{"compound": "bare Pnma-NiSi(010) (shortest cell edge along b)", "system": "surface Si atom (bonded to 4 Ni and Si, and to C of the adsorbate; 0.1 Å above the adsorbate-free surface's top heavy atom) beside reacted acetic acid (split into C2H3O (on Ni and Si) and OH (on Si)), adsorbed at an areal density of 0.89/nm²", "method": "PBEsol ΔSCF on r2SCAN+rVV10 geometries", "remark": "its lab check passed, but had no case like this; the thin slab distorts; the surface is metastable, as it has a lower form; other products may be lower", "silicon 2p3/2 electron binding energy below the Fermi level after calibration against a single experimental peak [eV]": 99.19, "XPS chemical shift of Si 2p3/2 from the substrate component [eV]": -0.58}
{"compound": "NiAl (nickel monoaluminide)", "space_group": "Pm3̄m", "system": "sheared along [111̄] on (123), cell otherwise free to relax", "method": "DFT-r2SCAN", "length of the most stretched Ni–Ni bond at 17.5% shear strain [angstrom]": 3.196, "length of the most stretched Ni–Ni bond at 21% shear strain [angstrom]": 3.283, "length of the most stretched Ni–Ni bond at 24.5% shear strain [angstrom]": 3.366, "length of the most stretched Ni–Ni bond at 27% shear strain [angstrom]": 3.425, "length of the most stretched Ni–Ni bond at 28% shear strain [angstrom]": 3.447, "length of the most stretched Ni–Ni bond at 29.8% shear strain [angstrom]": 3.489}
{"compound": "bare Ru(0001)", "system": "reaction [C4H10O3P]H* + MoO2Cl2 → [C4H10O3P]MoOCl2(OH)* at a full inhibitor layer of butylphosphonic acid (bound by BuPO3H2 → PC4H10O3* + ½ H2; 5.7 per nm²), 1.57 nm² cell, gas at 10 Pa", "method": "transition-state theory on rev-vdW-DF2//r2SCAN+rVV10", "remark": "not checked against measurements; an inhibitor lifts off the surface, over an unknown barrier; an unconfirmed saddle; its electronic state is in doubt; the adsorbed precursor is ionized, so this holds only at about one per cell; the reference layer relaxed to a lower form; with estimated vibrations", "common logarithm of the forward reaction rate coefficient (per second, from the adsorbed state) at 400 °C": 2.6}
{"compound": "H-terminated Si(100)-(2×1) (initially one H per dimer atom) with 1.7 H atoms per nm² replaced by Br", "system": "recoil ejection of Br from the surface, primary knock-on atom Br in the topmost position, 1 Br–Si bond to the slab, directed along the normal toward vacuum, 1.18 nm² cell, 0 K", "method": "RPBE on r2SCAN geometries", "remark": "the same calculation in r2SCAN missed its lab check on differences between elements' cohesive energies", "unrelaxed removal energy of neutral Br (all atoms fixed) [eV]": 3.35}
{"compound": "InGaZnO₄ (amorphous)", "system": "O atom (bonded to 2 In and 2 Zn at 1.99 to 2.14 Å), defect-free, melt-quenched sample 7", "method": "r2SCAN with semicore states", "remark": "such values missed their lab check; a learned potential made the glass", "nuclear quadrupole coupling constant C_Q of ¹⁷O [MHz]": -2.74}
{"compound": "the reaction Rh(Me-amd)(CO)2* → Rh(CH3NC(CH3)NCH2)(CO)2* + H* on Al/Rh-terminated RhAl(110)", "system": "Me-amd: N,N'-dimethylacetamidinate", "method": "rev-vdW-DF2", "remark": "this method puts whole depositions too far uphill", "surface reaction energy ΔE, each adsorbate in its own cell [eV]": -0.17}
{"compound": "Al₇ScN₈", "space_group": "Cm", "system": "molybdenum atom occupying a scandium lattice site (MoSc), alloy with ordered site occupancies", "method": "r2SCAN with HSE06 band edges", "zero-phonon transition energy for electron capture by the q = +2 defect [eV]": 3.26, "d_FC (electron capture, initial charge state +2) [eV]": 0.69, "mean energy of the phonons coupled to electron capture by a center of charge +2 [meV]": 95, "lower limit on the Huang–Rhys factor for electron capture by a center of charge +2": 7.3, "classical ΔE_b for nonradiative electron capture at charge +2 [eV]": 2.41, "emission bandwidth at room temperature for electron capture by a center of charge +2 [eV]": 0.62}
{"compound": "gaseous PtCp2", "method": "PBE0-D3(BJ)", "shortest centre–ligand Pt–C bond length [angstrom]": 2.103, "maximum Pt-C distance between the central atom and its ligands [angstrom]": 2.766, "q(Pt) of the central atom, IAO [e]": 0.63, "Bader charge of the central Pt atom [e]": 0.28}
{"compound": "zinc-blende InP", "space_group": "F-43m", "system": "H on P's site, neutral, H relaxed off the site, like an interstitial beside a vacancy, 1e20 defects/cm³", "method": "PBEsol (partly with r2SCAN force constants) + T-matrix and Boltzmann transport", "remark": "the same calculation in r2SCAN missed its lab check", "κ_L at 200 K [W/(m·K)]": 20.8, "κ_L at 400 K [W/(m·K)]": 12.1, "κ_L at 600 K [W/(m·K)]": 8.66}
{"compound": "4H-SiC", "space_group": "P63mc", "system": "P on Si's site next to interstitial H, on the hexagonal site of Si, net spin 0 μB at charge +2 and 1 μB at charge +1, in a metastable form at charge +2", "method": "DFT-r2SCAN", "remark": "one charge is never the lowest (negative U); the pair isn't bound at some charges; one vibration describes it poorly; such barriers missed their lab check, and real ones can be far lower", "classical hole capture barrier at charge +1 from the configuration coordinate diagram [eV]": 0.01}
{"compound": "HfCp2Cl2 adsorbed on α-cristobalite SiO2(101) with 4.9 single silanols per nm²", "system": "undissociated, 0.61 molecules/nm²", "method": "HSE06-D3//r2SCAN+rVV10", "remark": "the same calculation in r2SCAN+rVV10 missed its lab check", "adsorption energy, negative when adsorption is favourable [eV]": -0.99}
{"compound": "hydrogenated amorphous silicon, with 10% H (modelled as H12Si108)", "system": "reaction Si-Si + NH3 → Si-NH2 + H-Si of one molecule with one Si-Si bond, at one 2.36 Å bond picked as typical, with the attacked Si bonded to 4 Si, and the leaving Si to 4 Si at angles of 88°, 102° and 111° to the bond", "method": "PBE0-D3(BJ) on r2SCAN+rVV10 geometries", "remark": "not checked against measurements; a learned potential made the glass; other bonds change too; some cells of the glass have a lower form", "energy of the molecular precursor state relative to the gas-phase molecule plus the empty glass [eV]": 1.07}
{"compound": "amorphous oxide with a metal composition of In:Ga:Zn = 4:1:1", "system": "O atom (bonded to 2 In and 1 Ga; 1.56 Å from the defect) at interstitial H (charge -1; as a hydroxyl; nearest metals In at 2.4 Å, In at 2.4 Å, In at 2.5 Å, In at 2.9 Å and Ga at 3.0 Å)", "method": "LAK on r2SCAN geometries", "remark": "such values missed their lab check; a learned potential made the glass; metals trap two of the electrons, and in HSE06 such forms are almost never as stable as charge +1; includes a lasting rearrangement of the glass", "nuclear quadrupole coupling constant C_Q of ¹⁷O [MHz]": 3.79}
{"compound": "the reaction MoO2(acac)2* → MoO2(CH3C(O)CHC(CH2)O)(acac)* + H* on Mo(321)", "system": "acac: acetylacetonate", "method": "r2SCAN+rVV10//rev-vdW-DF2", "remark": "this method puts whole depositions too far uphill", "surface reaction energy ΔE, each adsorbate in its own cell [eV]": -2.08}
{"compound": "PH adsorbed on Si-terminated tetragonal MoSi2(112)", "method": "rev-vdW-DF2", "shortest interfacial P–Si bond, adsorbate P to surface Si [angstrom]": 2.19, "shortest interfacial P–Mo bond, adsorbate P to surface Mo [angstrom]": 2.72, "P–H bond distance in the adsorbate [angstrom]": 1.44}
{"compound": "wurtzite GaN", "space_group": "P63mc", "system": "Ge on Ga's site next to a vacancy of Ga, charge +1, spin 3/2, about C1 symmetry, nucleus: N with 3 Ga at 1.92 to 1.94 Å, 3.6 Å from the atom with the most spin, mean of 2 alike", "method": "r2SCAN on HSE06 geometries", "remark": "the ground state is unsure", "¹⁴N quadrupole coupling constant e²qQ/h [MHz]": 3.89, "Voronoi spin population of the atom [electrons]": 0.815}
{"compound": "*Al(C₂H₅)(CH₃) → *Al(C₂H₅) + *CH₃ on the Al-terminated (110) facet of Al₃Ti", "method": "r2SCAN+rVV10//rev-vdW-DF2", "remark": "this method puts whole depositions too far uphill", "surface reaction energy ΔE, each adsorbate in its own cell [eV]": 0.10}
{"compound": "hydroxylated m-ZrO₂(1̄11) with 4.5 bridging OH/nm²", "system": "MoO2Cl2 adsorbed on a full inhibitor layer of ethanol (bound by EtOH + OH* → C2H5O* + H2O; 4.5 per nm²), less one molecule per cell,, 1.33 nm² slab cell, gas phase at 10 Pa", "method": "transition-state theory on optB88-vdW//r2SCAN+rVV10", "remark": "not checked against measurements; with estimated vibrations", "lg θ_eq for molecular adsorption at 400 °C, with no reactions considered": -0.8}
{"compound": "hydrogen interstitial (H_i) in a-In-Ga-Zn-O with In:Ga:Zn = 2:1:2", "system": "averaged across samples", "method": "HSE06 + transition-state theory with r2SCAN prefactors", "remark": "a learned potential made the glass; the activation energy is too high, to judge by measurements", "E_a of defect diffusion in charge state +1, 100–400 °C [eV]": 1.27}
{"compound": "adsorbed acetic acid on the bare (0001) surface of cobalt", "system": "undissociated, 1.19 molecules/nm²", "method": "vdW-DF2", "remark": "the same calculation in r2SCAN+rVV10 missed its lab check", "adsorption energy, negative when adsorption is favourable [eV]": -0.48}
{"compound": "single Mn adatom on θ-TaN(0001), with a full layer of NH in the places of the next N", "method": "rev-vdW-DF2", "remark": "the same calculation in r2SCAN+rVV10 missed its lab check on metal adatoms; an idealized termination", "adsorption energy relative to the free atom (negative = bound) [eV]": -2.465}
{"compound": "β-Si₃N₄(0001) surface terminated with 6.0 OH nm⁻² and 6.0 NH nm⁻²", "system": "tricarbonyl(trimethylenemethane)ruthenium adsorbed on a full inhibitor layer of bis(dimethylamino)dimethylsilane (bound by SiMe2(NMe2)2 + H* → SiC4H12N* + C2H7N; 2.0 per nm²), 1.50 nm² periodic slab model", "method": "r2SCAN+rVV10", "remark": "not checked against measurements; the slab has a lower form", "non-dissociative adsorption energy (negative if bound) [eV]": -0.37}
{"compound": "amorphous oxide with a metal composition of In:Ga:Zn = 2:3:1", "system": "In atom (with a share of the trapped electrons; neighbours O at 2.14, 2.16, 2.17 and 2.28 Å; nearest metal In at 2.95 Å; 1.53 Å from the defect) at an O vacancy holding one H (charge -1; as H on metal; the missing O was bonded to 2 In, 1 Ga and 1 Zn; nearest metals In at 1.5 Å, In at 1.8 Å, In at 2.6 Å, In at 2.8 Å and Ga at 3.4 Å)", "method": "r2SCAN ΔSCF", "remark": "not checked against measurements; a learned potential made the glass; metals trap two of the electrons, and in HSE06 such forms are almost never as stable as charge +1; without the cell's charged background, about 0.2 eV higher per unit of positive charge", "In 3d binding energy relative to the average for indium in the defect-free film [eV]": -0.29}
{"compound": "Cu", "space_group": "Fm-3m", "system": "Zn-C pair (Zn on Cu's site and interstitial C), 108-site supercell", "method": "DFT-r2SCAN", "pair separation r(Zn–C) for the most stable structure identified [angstrom]": 4.02}
{"compound": "Ta substituting for Al at the 180° domain wall on (101̄0) in wurtzite AlN", "system": "IDB* boundary (zigzag), defect carrying charge +2, sheet density of one defect per 93 Å², wall translated with a flat profile", "method": "r2SCAN+rVV10", "remark": "not checked against measurements; uncorrected for its images' field, which can attract the wall", "barrier to the wall stepping through the defect in the more favourable direction [eV]": 2.617, "E_a for the wall step through the defect, harder direction [eV]": 2.798, "overall migration barrier of the domain wall past the defect in the easier direction [eV]": 3.243, "maximum cumulative energy rise as the domain wall passes the defect, harder direction [eV]": 3.324}
{"compound": "Si₀.₅Ge₀.₅(100)-(2×1) slab with one H adsorbed on each atom of the surface dimers", "system": "reaction Ge-H* + Si2H6 → Ge-SiH3* + SiH4, 1.22 nm² periodic slab model", "method": "rev-vdW-DF2//r2SCAN+rVV10", "remark": "r2SCAN+rVV10 missed its lab check on barriers; one random arrangement of the alloy", "E_a from the adsorbed state [eV]": 2.03, "energy of the transition state with respect to the separated reactants [eV]": 1.68}
{"compound": "clean TiN(100)", "system": "reaction Ru(tmm)(CO)3 → Ru(tmm)(CO)2* + CO* (Ru(tmm)(CO)3 = tricarbonyl(trimethylenemethane)ruthenium) at a full inhibitor layer of benzenethiol (bound by PhSH → C6H5S* + ½ H2; 2.8 per nm²), less one molecule per cell,, 1.78 nm² periodic slab model", "method": "r2SCAN+rVV10", "remark": "a spectator ligand has slipped on or left its metal; an unconfirmed saddle", "reacting Ru–C bond distance at the saddle point [angstrom]": 2.45, "reacting C–Ti bond distance at the saddle point [angstrom]": 2.85}
{"compound": "an isolated pair of neutral Tc and Bi atoms", "system": "lowest electronic state found, head-on collision, by centre-of-mass energy", "method": "scalar-relativistic ωB97M-V", "remark": "not checked against measurements", "closest-approach distance at 300 eV [angstrom]": 1.005, "closest-approach distance at 1000 eV [angstrom]": 0.752, "closest-approach distance at 3000 eV [angstrom]": 0.550}
{"compound": "amorphous oxide with a metal composition of In:Ga:Zn = 3:1:2", "system": "Ga atom (neighbours O at 1.83, 1.83 and 1.86 Å; nearest metal In at 2.78 Å; 1.79 Å from the defect) with the most spin in its sphere at an O vacancy (charge +1; the missing O was bonded to 1 In, 1 Ga and 2 Zn; nearest metals Ga at 1.8 Å, In at 2.0 Å, Zn at 2.6 Å, Zn at 2.8 Å and Zn at 2.9 Å)", "method": "LAK on r2SCAN geometries", "remark": "not checked against measurements; a learned potential made the glass; the structure isn't a minimum in HSE06; the isotropic part lacks core polarization; this form is never the stable one in HSE06", "isotropic hyperfine coupling a_iso of gallium-69 [MHz]": 1370, "principal hyperfine parameter A_ii(⁶⁹Ga), smallest by absolute value [MHz]": 1299, "⁶⁹Ga HFC tensor principal value of intermediate magnitude [MHz]": 1300, "largest-magnitude ⁶⁹Ga A-tensor principal component [MHz]": 1510}
{"compound": "OH-terminated m-HfO₂(1̄11) (terminal OH: 2.3 nm⁻², bridging OH: 2.3 nm⁻²)", "system": "surface O atom (bonded to 2 Hf, and to Hf of the adsorbate; 0.6 Å below the adsorbate-free surface's top heavy atom) beside the adsorbed product of the step O-H* + HfBr4 → O-HfBr3* + HBr, adsorbed at an areal density of 0.76/nm²", "method": "HSE06 ΔSCF on r2SCAN+rVV10 geometries", "remark": "its lab check passed, but had no case like this; the product may have lower forms", "O 1s binding energy (referenced to the vacuum level of the adsorbate-free surface, calibrated to one measured line) [eV]": 535.07, "XPS chemical shift of O 1s from the substrate component [eV]": -0.13}
{"compound": "gas-phase reaction SnH3(NEt2) → SnH2 + HNEt2", "method": "ωB97M(2)//PBE0-D3(BJ)", "remark": "not checked against measurements", "reaction enthalpy ΔH_r at T = 298 K [kJ mol⁻¹]": 66.6}
{"compound": "amorphous oxide with a metal composition of In:Ga:Zn = 2:2:1", "system": "O atom (bonded to 2 In and 1 Ga; 1.65 Å from the defect) at interstitial H (charge -1; as a hydroxyl; nearest metals In at 2.6 Å, Ga at 2.7 Å, In at 2.8 Å, In at 2.9 Å and In at 2.9 Å)", "method": "LAK on r2SCAN geometries", "remark": "such values missed their lab check; a learned potential made the glass; the structure isn't a minimum in HSE06; metals trap two of the electrons, and in HSE06 such forms are almost never as stable as charge +1; includes a lasting rearrangement of the glass", "nuclear quadrupole coupling constant C_Q of ¹⁷O [MHz]": -4.04}